{"formula": "Ba2CaWO6", "sg": "Fm-3m", "case": "electrons", "xc": "HSE06+SOC", "maximum power factor divided by relaxation time at 300 K [×10¹⁰ W/(m K² s)]": 16, "maximum power factor divided by relaxation time at 600 K [×10¹⁰ W/(m K² s)]": 45, "maximum power factor divided by relaxation time at 900 K [×10¹⁰ W/(m K² s)]": 66}
{"formula": "CaLaMgNbO6", "sg": "Cm, No. 8", "xc": "r2SCAN", "highest e31,f under substrate clamping [C m⁻²]": 1.63}
{"formula": "MgNiGe2O6", "sg": "C2/c, No. 15", "xc": "r2SCAN+U", "lattice vibrational free energy at 50 K [meV/atom]": 75, "lattice vibrational free energy at 100 K [meV/atom]": 73, "lattice vibrational free energy at 200 K [meV/atom]": 66, "lattice vibrational free energy at 298 K [meV/atom]": 51, "lattice vibrational free energy at 600 K [meV/atom]": -28, "lattice vibrational free energy at 1000 K [meV/atom]": -187}
{"formula": "orthorhombic BeSiN2", "sg": "Pna21", "case": "electrons", "xc": "r2SCAN+SOC", "maximum power factor divided by relaxation time at 300 K with a Seebeck coefficient magnitude of at least 100 μV/K [×10¹⁰ W/(m K² s)]": 6.1, "maximum power factor divided by relaxation time at 600 K with a Seebeck coefficient magnitude of at least 100 μV/K [×10¹⁰ W/(m K² s)]": 22}
{"formula": "Cs2LiVO4", "sg": "Cmc21, No. 36", "case": "absolute temperature 300 K", "xc": "r2SCAN", "3rd-order/2nd-order force ratio in percent for thermal displacements with classical statistics": 17, "four-phonon percentage of the total scattering rate of heat-carrying phonons": 17, "percentage contribution of tunneling to thermal conductivity": 20}
{"formula": "gadolinium pyrosilicate", "sg": "C2/m, No. 12", "xc": "r2SCAN", "highest lattice vibrational frequency [cm-1]": 1122, "zone-center wavenumber νLO of the highest longitudinal mode [cm-1]": 1122, "average phonon frequency ⟨ω⟩ [cm-1]": 435, "ΘD from the first moment of the phonon DOS [K]": 835, "widest gap in the phonon density of states [cm-1]": 167, "E_ZPE [meV/atom]": 80.9}
{"formula": "CdBeTe2", "sg": "I-42d, No. 122", "xc": "r2SCAN+rVV10", "E_f [eV/atom]": -0.47}
{"formula": "RbAg(NO3)2", "sg": "P21/c, No. 14", "xc": "r2SCAN", "centroid of the Rb-projected phonon DOS [cm-1]": 79, "centroid of the Ag-projected phonon DOS [cm-1]": 73, "centroid of the N-projected phonon DOS [cm-1]": 923, "centroid of the O-projected phonon DOS [cm-1]": 458}
{"formula": "Zn4B6O12Se", "sg": "I-43m, No. 217", "xc": "r2SCAN", "longitudinal piezoelectric e constant maximised over direction [C m⁻²]": 0.05, "highest longitudinal piezoelectric charge constant d [pC/N]": 0.3, "max. shear d coefficient [pC/N]": 0.4, "hydrostatic charge coefficient dh (absolute value) [pC/N]": 0.0, "longitudinal g_max [mV m/N]": 3.8, "largest squared thickness coupling factor [%]": 0.0}
{"formula": "CuAlTeS", "sg": "Cc", "xc": "r2SCAN", "convex hull distance ΔE_hull [meV/atom]": 45, "cohesion energy [eV/atom]": 3.83, "crystal density [g/cm³]": 4.62, "formation energy with SOC [eV/atom]": -0.647}
{"formula": "BaBiO2Cl", "sg": "Cmcm, No. 63", "case": "absolute temperature 600 K", "xc": "r2SCAN", "median mean free path of heat carriers [nm]": 9.0, "median group velocity of heat-carrying phonons [km s⁻¹]": 1.8, "median heat-carrier lifetime [ps]": 5.7}
{"formula": "BaBi2SnS6", "sg": "R3, No. 146", "xc": "r2SCAN+rVV10 and r2SCAN", "mean energy of the longitudinal polar phonons [meV]": 29}